Simulation summary

When a sheet of indium(II) selenide (InSe) (uniaxially strained by +1.6% along a shortest lattice vector, transverse dimensions unchanged) is calculated with DFT (PBEsol), the VBM depth below vacuum is 5.96 eV.